L12-ordered Fe3Pt(111) surface, 4.3-Å-thick slab by r2SCAN => average DOS within approximately ±0.2 eV of the Fermi level 0.872 states/eV per atom, near-EF spin polarization -70.25 %, largest single-site spin moment (m_max) 3.188 Bohr magnetons
MnAlGe, film with its surfaces parallel to the (001) planes, ~12 Å thick, outermost Al replaced by Ga by PBE => average DOS within approximately ±0.2 eV of the Fermi level 0.479 states/eV per atom, near-EF spin polarization -6.10 %, largest single-site spin moment (m_max) 2.125 Bohr magnetons
Mg2AgCuAs2 (P-4m2) by vdW-DF2 => average DOS within approximately ±0.2 eV of the Fermi level 0.070 states/eV per atom
CaZrCo4Si4(010) surface (C2/m), 3.8-Å-thick slab by r2SCAN => average DOS within approximately ±0.2 eV of the Fermi level 0.988 states/eV per atom
RuNiGe4(11-20) surface (R-3m), 6.1-Å-thick slab by PBEsol => average DOS within approximately ±0.2 eV of the Fermi level 0.506 states/eV per atom
TiNiSi(100) surface (P4/nmm), 3.6-Å-thick slab by LDA => average DOS within approximately ±0.2 eV of the Fermi level 1.250 states/eV per atom
CoNi2Si6(11-20) surface (P-3m1), 7.6-Å-thick slab by WC => average DOS within approximately ±0.2 eV of the Fermi level 0.288 states/eV per atom
Pt2GeSi (Pmn21), (100) surface, 3.7 Å film by optB88-vdW => average DOS within approximately ±0.2 eV of the Fermi level 0.487 states/eV per atom
Nb5CN4(110) surface (I4/m), 14.8-Å-thick slab by PBE => average DOS within approximately ±0.2 eV of the Fermi level 0.395 states/eV per atom
B2 MnRh(110) surface, 12.7-Å-thick slab by PBE => average DOS within approximately ±0.2 eV of the Fermi level 0.946 states/eV per atom, near-EF spin polarization 49.42 %, largest single-site spin moment (m_max) 3.763 Bohr magnetons
TiAl(11-20) surface (P-6m2), 4.3-Å-thick slab by PBE => average DOS within approximately ±0.2 eV of the Fermi level 1.150 states/eV per atom
FeCoNi2(110) surface (Pmm2), 4.1-Å-thick slab by PBE => average DOS within approximately ±0.2 eV of the Fermi level 1.131 states/eV per atom, near-EF spin polarization -66.29 %, largest single-site spin moment (m_max) 2.888 Bohr magnetons
CoPt, (110) film, about 11 Å thick, with Pd for the outermost Pt by PBEsol => average DOS within approximately ±0.2 eV of the Fermi level 1.307 states/eV per atom, near-EF spin polarization -72.31 %, largest single-site spin moment (m_max) 2.012 Bohr magnetons
IrCuAl2 (Cmme), (110) surface, 10.8 Å film by PBE => average DOS within approximately ±0.2 eV of the Fermi level 0.316 states/eV per atom
rock-salt InTe(001) surface, 15.4-Å-thick slab by PBEsol => average DOS within approximately ±0.2 eV of the Fermi level 0.448 states/eV per atom
LaB12(001) surface (Fm-3m), 7.6-Å-thick slab by PBE => average DOS within approximately ±0.2 eV of the Fermi level 0.417 states/eV per atom
Heusler TiCo2Sn (Fm-3m) by PBE (remark: doubtful) => average DOS within approximately ±0.2 eV of the Fermi level 0.299 states/eV per atom
TiTaSiGe (Cm) by PBEsol => average DOS within approximately ±0.2 eV of the Fermi level 0.511 states/eV per atom, average electron speed at the Fermi level 4.296 10⁵ m/s
Si3C2Ge (Imm2) by PBE => average DOS within approximately ±0.2 eV of the Fermi level 0.131 states/eV per atom
InSb, (010) film, about 9 Å thick, with P for the outermost Sb by LDA (remark: doubtful) => average DOS within approximately ±0.2 eV of the Fermi level 0.486 states/eV per atom
PdSn4(110) surface (Ccce), 5.6-Å-thick slab by r2SCAN => average DOS within approximately ±0.2 eV of the Fermi level 0.362 states/eV per atom
TiIrSi2(010) surface (Pmc21), 4.7-Å-thick slab by PBE => average DOS within approximately ±0.2 eV of the Fermi level 0.741 states/eV per atom
CoSi2, film with its surfaces parallel to the (110) planes, ~11 Å thick, outermost Si replaced by Cu by WC => average DOS within approximately ±0.2 eV of the Fermi level 0.544 states/eV per atom, near-EF spin polarization -4.65 %, largest single-site spin moment (m_max) 0.469 Bohr magnetons
tetrataenite (NiFe), (110)-oriented surface, 8.7-Å-thick slab by PBE => average DOS within approximately ±0.2 eV of the Fermi level 0.856 states/eV per atom, largest single-site spin moment (m_max) 2.974 Bohr magnetons
MoPt2 (Immm), (001) surface, 16.5 Å film by PBEsol => average DOS within approximately ±0.2 eV of the Fermi level 0.754 states/eV per atom
MoPt, (001) film, about 10 Å thick ({10-10} on the underlying hexagonal axes) by optB86b-vdW => average DOS within approximately ±0.2 eV of the Fermi level 0.927 states/eV per atom
NbC, film with its surfaces parallel to the (001) planes, film thickness ~11 Å by rSCAN => average DOS within approximately ±0.2 eV of the Fermi level 0.347 states/eV per atom
tetragonal PdF2(001) surface, 8.7-Å-thick slab by PBE => average DOS within approximately ±0.2 eV of the Fermi level 0.837 states/eV per atom
ZrTiSi2 (P21/m), (010) surface, 3.7 Å film by BLYP => average DOS within approximately ±0.2 eV of the Fermi level 0.739 states/eV per atom
CrSi (P63/mmc), (11-20) surface, 4.2 Å film by PBE (remark: doubtful) => average DOS within approximately ±0.2 eV of the Fermi level 0.377 states/eV per atom, near-EF spin polarization 7.07 %
Hf2ZrCN2(10-10) surface (P-3m1), 8.4-Å-thick slab by r2SCAN => average DOS within approximately ±0.2 eV of the Fermi level 0.315 states/eV per atom
YInN2(110) surface (P4/mmm), 9.6-Å-thick slab by PW91 (remark: doubtful) => average DOS within approximately ±0.2 eV of the Fermi level 0.060 states/eV per atom